{"compound": "Ta5GaB2", "space_group": "Fmmm", "system": "neutral Ga vacancy, 32-atom cell", "method": "vdW-DF-cx", "density of electronic states g(E) within roughly 0.4 eV on either side of the Fermi level [states/eV per atom]": 0.583}
{"compound": "Mg2Pd5P2", "space_group": "P4/mmm", "system": "Ag substituting for Pd (14-fold site), 1 in 20", "method": "r²SCAN", "lattice parameter a [angstrom]": 4.054, "cell parameter along the c axis [angstrom]": 8.424, "average distance from the dopant site to its 14 nearest neighbors [angstrom]": 2.914, "change in average atomic volume [%]": 0.536}
{"compound": "ordered Hg0.6Zn0.4Te (100) surface", "space_group": "C2", "system": "20.0 Å film", "method": "optB88-vdW", "theoretical VBM–CBM gap [eV]": 0.59}
{"compound": "Ta3MoW2Al2", "space_group": "I4mm", "method": "MACE-MPA-0 (machine-learned potential)", "arithmetic mean of the Voigt and Reuss shear moduli [GPa]": 75.07, "modulus of elasticity (Hill average) [GPa]": 200.5, "highest Gamma-point phonon wavenumber of the calculated cell [1/cm]": 277.4, "formation energy referenced to the P4/mmm phases of Ta2WAl and Mo2WAl [meV per atom]": -4.724, "Poisson's ratio (Voigt–Reuss–Hill average)": 0.335, "speed of sound (longitudinal, polycrystalline) [km/s]": 4.742}
{"compound": "La3Cu (100) surface", "space_group": "Pnma", "system": "3.5 Å film", "method": "r²SCAN", "density of electronic states g(E) within roughly 0.2 eV on either side of the Fermi level [states/eV per atom]": 1.877}
{"compound": "MgMnSi", "space_group": "P4/nmm", "system": "(100) surface, 3.8 Å film", "method": "GGA-PBEsol", "work function [eV]": 4.21}
{"compound": "Si2Te3", "system": "neutral Si_{Te} center in a sheet, 30-atom cell", "method": "GGA-PBEsol", "density of electronic states g(E) within roughly 0.4 eV on either side of the Fermi level [states/eV per atom]": 0.307}
{"compound": "Ga4Al3P4As3", "space_group": "R3m", "system": "Pb_{Al} center (site 3 of 3), 1 in 9", "method": "GGA-PBEsol", "remark": "doubtful: the k-mesh, or the interpolation on it, may be too coarse", "cell spin magnetic moment [μ_B]": 0.240, "largest on-site spin moment [μ_B]": 0.028}
{"compound": "Mn2Ge (100) surface", "space_group": "I4/mmm", "system": "8.8 Å film", "method": "GGA-PBEsol", "surface energy per unit area [J/m^2]": 1.92}
{"compound": "PdSeO3", "system": "H_{O} center (3-fold site) in a sheet, 1 in 18", "method": "GGA-PBEsol", "remark": "doubtful", "substitutional energy [eV]": 1.97}
{"compound": "TiVRuSn (110) surface", "space_group": "F-43m", "system": "8.9 Å film", "method": "r2SCAN+D3(BJ)", "density of electronic states g(E) within roughly 0.2 eV on either side of the Fermi level [states/eV per atom]": 0.424, "spin polarization around the Fermi energy [%]": 80.25, "largest on-site spin moment [μ_B]": 2.597}
{"compound": "ZrNbV4Ir2", "space_group": "Pm", "method": "AM05", "remark": "doubtful: it includes the strain energy of another functional's geometry", "formation energy referenced to the P-4m2 phases of ZrNb5Ir2 and ZrV5Ir2 [meV per atom]": 15.69}
{"compound": "HfGeSi2O8", "space_group": "Cmm2", "system": "N substituting for O (next to 1 Ge, 1 Hf and 1 Si), 1 in 16", "method": "HSE", "substitutional energy [eV]": 4.99}
{"compound": "YPt5Al2", "space_group": "I4/mmm", "method": "MACE-MPA-0 (machine-learned potential)", "lowest optical phonon frequency at Γ (imaginary shown as negative) [1/cm]": 64.04}
{"compound": "Hf3Zr5O4", "space_group": "Imm2", "method": "HSE", "density of electronic states g(E) within roughly 0.4 eV on either side of the Fermi level [states/eV per atom]": 0.371, "formation energy referenced to the P42/mnm phases of Zr2O and Hf2O [meV per atom]": -1.065}
{"compound": "CaOCl", "space_group": "C2/m", "method": "vdW-DF-C09", "average volume per atom [Å^3/atom]": 18.8}
{"compound": "Sr2OsH6 (110) surface", "space_group": "Fm-3m", "system": "8.0 Å film", "method": "r2SCAN+SOC", "ionisation energy [eV]": 3.66}
{"compound": "Ti2Pd2In", "system": "(100)-oriented slab, about 11 Å thick (on the ordered crystal's own axes)", "method": "GGA-PBEsol", "remark": "doubtful: the cells may be in different spin or electronic states, so their differences needn't come from the stated change", "density of electronic states g(E) within roughly 0.2 eV on either side of the Fermi level [states/eV per atom]": 1.241}
{"compound": "MgScIrNi", "space_group": "F-43m", "method": "r2SCAN+rVV10", "density of electronic states g(E) within roughly 0.4 eV on either side of the Fermi level [states/eV per atom]": 0.401}
{"compound": "La4GePTe2", "space_group": "P2/m", "system": "S_{P} center, 1 in 4", "method": "SevenNet-l3i5 (machine-learned potential)", "substitutional energy [eV]": -0.94}
{"compound": "V11Ir (001) surface", "space_group": "Immm", "system": "12.5 Å film", "method": "r2SCAN+SOC", "remark": "doubtful: it includes the strain energy of another functional's geometry", "surface energy per unit area [J/m^2]": 2.94}
{"compound": "AgPb2ClBr4", "space_group": "C2/m", "method": "MACE-MPA-0+D3(BJ) (machine-learned potential)", "average volume per atom [Å^3/atom]": 27.6}
{"compound": "CoGa2Al6 (10-10) surface", "space_group": "P-62m", "system": "17.8 Å film", "method": "LDA", "remark": "doubtful: it includes the strain energy of another functional's geometry", "surface energy per unit area [J/m^2]": 1.11}
{"compound": "Ca2ZnNSb", "space_group": "P4/mmm", "system": "neutral Zn-on-Ca antisite, 30-atom cell", "method": "LDA", "density of electronic states g(E) within roughly 0.4 eV on either side of the Fermi level [states/eV per atom]": 0.134}